Within r²SCAN + one-dimensional multiphonon theory with HSE06 coupling, S on O's site in HfZrO4 (Pc) (on the O site with 2 Hf + 1 Zr neighbours at a mean 2.11 Å, net spin 1 μB at charge +1 and 0 μB at charge 0) (remark: one charge is never the lowest (negative U); the host also self-traps holes; from an extrapolated curve; such values missed their lab check badly, and real capture can be far faster) is found to have a direct multiphonon capture cross-section at 300 K (hole capture at charge 0) of 4.1e-15 cm².
Within scalar-relativistic CCSD(T), an isolated pair of neutral Lu and Re atoms (lowest electronic state found, relative to the separate atoms) (remark: not checked against measurements; lacks spin-orbit coupling, which matters here) is found to have an interaction energy (1.8 Å apart) of 3.432 eV.
Within optB88-vdW//rev-vdW-DF2, *AlFI2 → *AlFI + *I on Ni2Al3(10-11) (Al-terminated) (remark: the same calculation in rev-vdW-DF2 missed its lab check) is found to have an activation barrier from the adsorbed reactant of 0.35 eV and an energy of the transition state relative to the gas-phase reactant of -2.51 eV.
Within optB88-vdW//rev-vdW-DF2, the reaction Al(MeCp)I* → AlI* + (MeCp)* on Al-terminated D023-ZrAl3(110) (remark: this method puts whole depositions too far uphill) is found to have a reaction energy (each species adsorbed separately) of 0.23 eV.
An O atom (bonded to 2 In, 1 Ga and 1 Zn; 3.09 Å from the defect) at an O vacancy with one H 2.7 Å away (charge -1; as H on metal; the missing O was bonded to 2 In and 1 Zn; the metals nearest to the vacant site are Zn at 1.7 Å, In at 1.7 Å, In at 2.3 Å, Zn at 3.2 Å and In at 3.3 Å) in low-density amorphous InGaZnO4 (5.53 g/cm³) was studied in r2SCAN (remark: not checked against measurements; a learned potential made the glass; metals trap two of the electrons, and in HSE06 such forms are almost never as stable as charge +1; without the cell's charged background, about 0.2 eV higher per unit of positive charge; with the core hole its sign may differ), where its initial-state O 1s binding-energy shift (relative to its element's mean in the defect-free film) equals 0.32 eV and its initial-state O 1s binding-energy shift (relative to the same atom without the defect) equals -0.36 eV.
Within HSE06 on r²SCAN geometries, one impact of a neutral 15 eV Ar atom on amorphous Al2O3 with no surface termination (perpendicular impact 0.1 Å from the topmost atom (O), trajectory 0.10 Å from O at the top and 1.49 Å from Al at −0.5 Å relative to the top, substrate T = 0 K, at the time of greatest force on the projectile) (remark: not checked against measurements; one trajectory, not a mean; a learned potential made the glass) is found to have a potential energy (relative to the slab at rest and the projectile far away) of 5.45 eV.
Within HSE06 on r²SCAN geometries, the 60 In atoms in amorphous In-Zn-O with In:Zn = 5:1 (defect-free, melt-quenched sample 4) (remark: such values missed their lab check, which had only other elements; a learned potential made the glass) is found to have a mean size of the quadrupole coupling C_Q of ¹¹⁵In (over all) of 198 MHz, a mean size of the quadrupole coupling C_Q of ¹¹⁵In (over the 3 bonded to 4 O) of 275 MHz, a mean size of the quadrupole coupling C_Q of ¹¹⁵In (over the 22 bonded to 5 O) of 218 MHz and a mean size of the quadrupole coupling C_Q of ¹¹⁵In (over the 35 bonded to 6 O) of 179 MHz.
Within HSE06 on r²SCAN geometries, an O atom (bonded to 2 In, 1 Ga and 1 Zn; 3.67 Å from the defect) at interstitial H (charge +1; as a hydroxyl; nearest metals Ga at 2.3 Å, Ga at 2.4 Å, Ga at 2.7 Å, Ga at 3.0 Å and Ga at 3.0 Å) in amorphous In-Ga-Zn oxide (In:Ga:Zn = 1:4:1) (remark: such values missed their lab check; a learned potential made the glass) is found to have a quadrupole coupling C_Q of ¹⁷O of -2.54 MHz.